Calculated properties

## corundum (Al2O3), Y incorporated on the Al sublattice paired with a missing O atom, charge -1, spin 1/2, about C1 symmetry, nucleus: Al with 5 O at 1.82 to 2.05 Å, 2.7 Å from the atom with the most spin
r²SCAN on HSE06 geometries results
remark: the isotropic part lacks core polarization
isotropic ²⁷Al HFCC: 476 MHz
²⁷Al dipolar hyperfine coupling b (A∥ = a_iso + 2b): 23.8 MHz

## amorphous Ga-Zn oxide (Ga:Zn = 2:1), O atom (bonded to 1 Ga and 3 Zn; 2.39 Å from the defect) at interstitial H (charge -1; as H on metal; nearest metals Ga at 1.7 Å, Ga at 1.8 Å, Zn at 2.7 Å, Zn at 3.0 Å and Ga at 3.1 Å)
r²SCAN results
remark: not checked against measurements; a learned potential made the glass; usually not the lowest form at this charge; without the cell's charged background, about 0.2 eV higher per unit of positive charge; with the core hole its sign may differ
initial-state O 1s core-level binding energy shift relative to the O average in the defect-free film: -0.54 eV
initial-state O 1s core-level shift (CLS) from the same atom's binding energy in the pristine structure: -0.60 eV

## 4H-SiC [P63mc], Al on Si's site next to B on Si's site, 4H polytype, charge -1, spin 1/2, on the hexagonal site of Si and the quasi-cubic site of Si, about Cs symmetry, nucleus: C with 1 B at 1.60 Å, 2 Si at 1.86 to 1.87 Å and 1 Al at 2.02 Å, 3.19 Å from the atom with the most spin
r²SCAN on HSE06 geometries results
remark: in a test radical the isotropic part was over 25% off the all-electron value
A_iso(¹³C): 18.0 MHz
dipolar ¹³C hyperfine coupling constant T (A∥ = a_iso + 2T): 6.30 MHz

## monoclinic ZrO2 [P21/c], Ca on Zr's site next to Nb on Zr's site, in its lowest form at each charge
r²SCAN results
remark: the pair may not be bound; not checked against measurements
Ω_rel for q = -3 with EF at the valence-band maximum: 11.8 Å³
ΔV_rel (q = -3, EF = EC): 11.4 Å³

## monoclinic HfO2(001) slab supported on non-crystalline SiO2, Si atom (bonded to 3 O at 1.62 to 1.66 Å and 1 Si at 2.36 Å; 1.6 Å from the defect's centre; 2.9 Å into the amorphous SiO2 from the interface) at an O vacancy (charge 0; 2.0 Å into the amorphous SiO2 from the interface) in a stack
r²SCAN ΔSCF on HSE06 geometries results
remark: atoms' shifts narrowly missed their lab check; one small model of the interface; the frozen core made Si's shifts 12% too large in test molecules
ΔEB(Si 2p) referenced to the average line position inside the a-SiO2 layer without the defect: -1.49 eV

## a-InGaO (In:Ga = 1:5), O atom (neighbours Ga at 1.83 Å (which has 5 O), Ga at 2.00 Å (5 O), In at 2.08 Å (6 O); 2.41 Å from the defect) at interstitial H (charge -1; as H on metal; nearest metals Ga at 1.5 Å, Ga at 2.7 Å, Ga at 2.8 Å, Ga at 2.9 Å and Ga at 3.1 Å)
r²SCAN ΔSCF results
remark: not checked against measurements; a learned potential made the glass; usually not the lowest form at this charge; without the cell's charged background, about 0.2 eV higher per unit of positive charge
core-electron binding energy shift ΔCEBE of O 1s from the O mean in the defect-free film: -0.15 eV

## wurtzite Al0.67Sc0.33N:C,O (4.17% C and 4.17% O on an anion-site basis), stress-free, one quasi-random Al32Sc16C2N44O2 cell
r²SCAN results
remark: the same calculation in HSE06 missed its lab check
computed band gap Eg (counting any defect levels): 2.85 eV

## α-cristobalite SiO2(101) surface with 4.9 single silanol groups per nm², band of the symmetric C-H stretch of CH3 bonded to N (4 modes per cell) at the reacting site after the step O-SiMe3* + SiH(NMe2)3 → O-SiH(NMe2)2* + SiMe3(NMe2) (earlier: SiMe3(NMe2) binds at O-H and loses NMe2 as HNMe2), 1.6 nm² cell
rev-vdW-DF2 results
remark: such values missed their lab check in r2SCAN+rVV10; the product may have lower forms
intensity-weighted centroid of the harmonic frequencies: 2886 1/cm

## zinc blende CdTe [F-43m, no. 216], tellurium divacancy, charge 0, atom: Cd with 3 Te at 2.77 Å, 3.4 Å from the defect
PBEsol ΔSCF on r²SCAN geometries results
remark: such values missed their lab check, which had only other elements
Cd 3d core-level shift relative to the perfect crystal: 0.39 eV

## RhAl intermetallic [Pm-3m, no. 221], vacancy-mediated migration of Mg, on Rh's site, paired with a vacancy of Rh
r²SCAN results
remark: not checked against measurements; an upper bound; activation energies built on it missed their lab check
Em (3D): 3.76 eV
E_saddle,max (solute hops) − E_min (solute–vacancy pair): 1.61 eV

## initially bare InP(110), after adsorbing 20.4 F per nm², removal of one surface atom as InF3(g), 1.47 nm² cell
HSE06//r²SCAN+rVV10 results
remark: not checked against measurements; a rebuilt layer, which a real surface needn't reach; an upper bound
ΔE_removal at the most favorable site found, with any ligands drawn from the surface: 2.80 eV

## m-HfO2, C incorporated on the O sublattice paired with W incorporated on the Hf sublattice, charge -1, spin 1/2, on the O site with 4 Hf at a mean 2.20 Å, about C1 symmetry, nucleus: Hf with 7 O at 2.04 to 2.27 Å, 3.43 Å from the atom with the most spin
r²SCAN on HSE06 geometries results
site spin magnetisation (Voronoi-cell integration): 0.004 electrons

## the reaction SiH3SiH* → SiH3* + SiH* on Si/Ti-terminated Ti5Si3(0001)
optB88-vdW//rev-vdW-DF2 results
remark: not checked against measurements; the program warned about an electronic state
energy of reaction with all species adsorbed separately: -1.04 eV

## otherwise clean (11-20)-oriented GaN surface, reaction N2H4(g) + C2H5* → N2H3* + C2H6(g) (exchange with a surface group; the molecule's H atom bonds to the surface group's C atom, and the rest of the molecule stays on the surface) at a surface Ga atom, a neighbouring N bears H, 1.14 nm² cell
transition-state theory on ωB97M-V//r²SCAN+rVV10 results
remark: not checked against measurements
base-10 logarithm of the rate constant (s⁻¹) at 700 °C, with the adsorbed state as the initial state: 4.0
base-10 logarithm of the rate constant (s⁻¹) at 900 °C, with the adsorbed state as the initial state: 5.6
base-10 logarithm of the rate constant (s⁻¹) at 1100 °C, with the adsorbed state as the initial state: 6.7

## the aqueous cleavage of the Si-O bond of Si(OH)F2-OSiH3 (a cluster model of SiO2) by water, 6 further explicit waters, in pure water, associative path
LC-ωPBE-D3(BJ)/SMD//B3LYP-D4 results
remark: this method missed its lab check; the change with temperature is unreliable
lg(k/s⁻¹) per bond from Eyring theory in pure H2O at 80 °C: 6.5
lg(k/s⁻¹) per bond from Eyring theory in pure H2O at 160 °C: 6.0

## earliest intermediate in the water-mediated cleavage of the Ge-O bond joining Ge(OH)3 to OGe(OH)3 (a GeO2 cluster model) in water, 4 further explicit waters, in pure water, associative path; at this point: adduct
B3LYP-D4/C-PCM results
distance between the central Ge and the leaving O: 1.788 angstrom

## Cl-for-Si substitutional defect at the coincidence heterointerface between C54 TiSi2(001) and N-terminated wurtzite AlN(000-1), substituting on the most open Si site, one solute atom per 0.79 nm², matched at 4:9 surface cells, rotated by 0.1°, AlN strained by 2.5% and 1.9%, with a the shortest axis and c the longest
r²SCAN results
remark: not checked against measurements; an idealized interface, with no sites tried inside the AlN
segregation energy relative to a substitutional site in bulk TiSi2 (negative = favorable segregation): -1.29 eV

## a-GaZnO (Ga:Zn = 1:1), Ga atom (neighbours O at 1.81, 1.83 and 1.94 Å; H at 1.61 Å; nearest metal Ga at 3.05 Å; 1.61 Å from the defect) at an O vacancy holding two H (charge 0; as two H on metals; the missing O was bonded to 1 Ga and 2 Zn; nearest metals Ga at 1.8 Å, Zn at 2.0 Å, Zn at 2.1 Å, Zn at 2.8 Å and Zn at 3.7 Å)
r²SCAN results
remark: such values missed their lab check; a learned potential made the glass
⁷¹Ga NMR quadrupolar coupling parameter C_Q: 17.4 MHz
EFG asymmetry parameter η: 0.20

## a-GaZnO (Ga:Zn = 1:5), O atom (neighbours Ga at 1.89 Å (which has 3 O), Zn at 2.01 Å (4 O), Zn at 2.03 Å (4 O), Zn at 2.03 Å (4 O); 3.18 Å from the defect) at an O vacancy holding one H (charge 0; as H on metal; the missing O was bonded to 2 Ga and 1 Zn; nearest metals Ga at 1.8 Å, Ga at 1.8 Å, Zn at 1.9 Å, Zn at 3.3 Å and Zn at 3.4 Å)
HSE06 on r²SCAN geometries results
remark: not checked against measurements; a learned potential made the glass; it may ionize in a larger cell; this form is never the stable one in HSE06
isotropic hyperfine interaction constant of the ¹⁷O nucleus: -48.6 MHz
smallest-magnitude principal value of the ¹⁷O hyperfine tensor: -37.2 MHz
¹⁷O HFC tensor principal value of intermediate magnitude: -37.8 MHz
largest-magnitude principal value of the ¹⁷O hyperfine tensor: -70.7 MHz

## H interstitial in amorphous In-W-O (In:W = 14:1), 156-atom sample no. 1, Fermi level at the conduction band minimum, against ½H2
HSE06 results
remark: a learned potential made the glass; not checked against measurements; includes a lasting rearrangement of the glass
formation energy of a hydroxyl with two nearby trapped electrons at the most stable site in charge state -1: 0.39 eV

## CHCHCCHCHCHC* dissociation into CCHCHCHC* and C2H2* on Pt(111)
harmonic transition-state theory on r²SCAN+rVV10//rev-vdW-DF2 results
remark: the same calculation in rev-vdW-DF2 missed its lab check on barriers
log10 k_fwd (s⁻¹) at 200 °C: -1.1
log10 k_fwd (s⁻¹) at 300 °C: 1.6
log10 k_fwd (s⁻¹) at 400 °C: 3.5
log10 of the backward rate constant in site⁻¹ s⁻¹ at 300 °C and unit coverages: 0.5

## the aqueous cleavage of the Ge-O bond of Ge(OH)3-OSiH3 (a cluster model of SiGe's oxide) by acid hydrolysis with H3O⁺, 2 further explicit waters, etchant at 1 mol/L, associative path
LC-ωPBE-D3(BJ)/SMD//B3LYP-D4 results
remark: this method missed its lab check; the change with temperature is unreliable; probably too high, as the hydronium must stay beside the bond
log10 of the Eyring rate constant per bond (s⁻¹) at 80 °C and 1 M etchant: 2.1
log10 of the Eyring rate constant per bond (s⁻¹) at 160 °C and 1 M etchant: 2.3

## conversion of surface-bound CH3CH2I to surface-bound C2H5 and one I adatom on Ru(0001) with acac preadsorbed at an areal density of 2.5 nm⁻², 1.59 nm² cell, acac: acetylacetonate
r²SCAN+rVV10//rev-vdW-DF2 results
remark: not checked against measurements
energy of reaction with all species adsorbed separately: -0.85 eV

## O3 adsorbed on Ir(211) precovered with 1.8 CH2CHCH2 per nm², 1.09 nm² cell
optB88-vdW//rev-vdW-DF2 results
remark: the same calculation in rev-vdW-DF2 missed its lab check on clean surfaces; a stray imaginary mode, so a lower structure may lie near; an adsorbed state may be short-lived; it may split as it lands
adsorption energy (negative values indicate binding): -3.69 eV

## amorphous Ga2O3 (a-Ga2O3), O atom (bonded to 3 Ga; 3.01 Å from the defect) at an O vacancy holding one H (charge -1; as H on metal; the missing O was bonded to 3 Ga; nearest metals Ga at 1.4 Å, Ga at 1.7 Å, Ga at 2.1 Å, Ga at 3.1 Å and Ga at 3.5 Å)
r²SCAN results
remark: not checked against measurements; a learned potential made the glass; metals trap two of the electrons; without the cell's charged background, about 0.2 eV higher per unit of positive charge; with the core hole its sign may differ
initial-state O 1s core-level binding energy shift relative to the O average in the defect-free film: -0.25 eV
initial-state O 1s core-level shift (CLS) from the same atom's binding energy in the pristine structure: -0.32 eV

## parallel WS2 bilayer whose stacking order changes from AbA BcB to AbA CaC as one layer slides over the other, under a vertical pressure of 4 GPa, sites lettered from the bottom, anions in capitals
optB86b-vdW results
remark: not checked against measurements
interlayer shear strength: 1173 MPa

## Al-doped t-ZrO2 (P42/nmc, 12.5% cation substitution, 3.12% of O sites vacant for charge compensation, dopants filling successive cation planes normal to the polar-phase c axis), stress-free, Zr28Al4O62 cell
PBEsol results
remark: not checked against measurements
smallest pseudocubic lattice constant: 5.031 angstrom
second-longest pseudocubic lattice parameter: 5.066 angstrom
largest of the three pseudocubic cell lengths: 5.187 angstrom

## gaseous AlMe3(thf), name: trimethyl(tetrahydrofuran)aluminium
binary-encounter-Bethe (BEB) theory on G0W0 levels//ωB97X-D3(BJ) results
remark: not checked against measurements
electron kinetic energy at the ionisation cross-section peak (E_peak): 72 eV

## Si(100)-(2×1):H with one H bonded to each Si of every dimer, band of the bend of CH bonded to two C and Ru (mixed with the C-C stretch of CH bonded to two C and Ru; the highest in wavenumber of 6 such; 2 modes per cell) at the reacting site after the step Si-H* + RuCp2 → Si-Ru(C5H5)* + CpH, 1.2 nm² cell
rev-vdW-DF2 results
remark: not checked against measurements; the product may have lower forms
absolute IR intensity A per cell (E-field perpendicular to the surface): 0.1 km/mol

## clean Ti(0001), ordered monolayer of the carboxylic acid C7H6O2 (R-COOH → RCOO* + ½ H2, R = phenyl), 3.85 molecules per nm², 2 per cell
rev-vdW-DF2 results
remark: this kind of calculation missed its lab check; r2SCAN+rVV10's magnetism here may be an artefact; such tilts were far too large; a carboxylate has bent over, and binds through its carbon too; without spin, though the layer may be magnetic
average angle between the molecular tails and the surface normal: 14.5 °

## the aqueous cleavage of the Si-O bond of Si(SiH3)3-OH (a cluster model of silicon) by F⁻, 3 further explicit waters, etchant at 1 mol/L, associative path
ωB97M-V/C-PCM//B3LYP-D4 results
remark: this method missed its lab check; in ωB97M-V/SMD it lies below a neighboring minimum, so is no barrier from that side
ΔG(separated reactants → TS2) for Si–O bond cleavage with 2 transfers of H at 25 °C: 77.1 kJ/mol

## amorphous indium gallium zinc oxide with an atomic ratio of In:Ga:Zn = 3:1:1, O atom (bonded to 1 In, 1 Ga and 2 Zn at 1.90 to 2.20 Å), defect-free, quenched sample 5
HSE06 on r²SCAN geometries results
remark: such values missed their lab check; a learned potential made the glass
¹⁷O quadrupolar coupling constant C_Q: -1.49 MHz